[r²SCAN+rVV10] (10-11)-oriented NiAs-type MgTe surface (P63/mmc, #194): specific surface energy = 0.57 J/m2
[RPBE] ZrNiSi (Pnma), (101) surface (remark: on (101), next to Ni and Zr): dissociative adsorption barrier of gas-phase N2 (RPBE) = 0.40 eV
[r2SCAN] LaNiGa7 (Cmcm, #63): crystal density = 7.00 g/cc, formation energy ΔEcp relative to the most competing phases = 49 meV per atom, E_coh per atom = 3.57 eV atom⁻¹, D(EF) = 0.20 per eV per atom
[r2SCAN] (010)-oriented Na15CuSi16O16N16 surface (P1, #1): specific surface energy = 0.48 J/m2
[PBEsol] Li13Zn11N12 (P1): formation enthalpy = -0.34 eV atom⁻¹
[r²SCAN+rVV10] CaSiTeO6 (P312, #149): formation enthalpy = -2.37 eV atom⁻¹
[r²SCAN+rVV10] Rb4LiCuAl2P4 (Pmm2): crystal density = 3.15 g/cc, E_coh per atom = 3.10 eV atom⁻¹
[r2SCAN] Ti4Cd3ZnB7 (P-3m1, #164): formation enthalpy = -0.78 eV atom⁻¹